Q: What does HSE06 give for Tl<sub>2</sub>Zn(H<sub>2</sub>P<sub>2</sub>O<sub>7</sub>)<sub>2</sub>·2H<sub>2</sub>O [P-1]?
A: The calculated band gap is 6.38 eV.

Task: estimate the HSE06 result for Rb<sub>4</sub>La<sub>3</sub>NpSe<sub>8</sub> [R-3m].
Answer: calculated band gap 2.07 eV

Task: estimate the r2SCAN+U result for monoclinic double perovskite Sr<sub>2</sub>MnTeO<sub>6</sub>.
Answer: calculated band gap 1.78 eV

Q: What does HSE06 give for ZnSc3N2 [P63/mmc]?
A: The calculated band gap is 0.00 eV.